DFT results

Task: estimate the PBE result for MgTe (space group Fm-3m) (at 3 GPa).
Answer: enthalpy relative to the wurtzite structure -70.55 meV/atom

Task: estimate the PET-MAD-S 1.6 (machine-learned potential) result for GaSb (space group Pa-3) (at 2 GPa).
Answer: enthalpy relative to the wurtzite structure 86.07 meV/atom

Q: What does PBEsol give for zinc-blende Si0.5Ge0.5 (space group F-43m) (at 2 GPa)?
A: The enthalpy relative to the wurtzite structure is -11.58 meV/atom.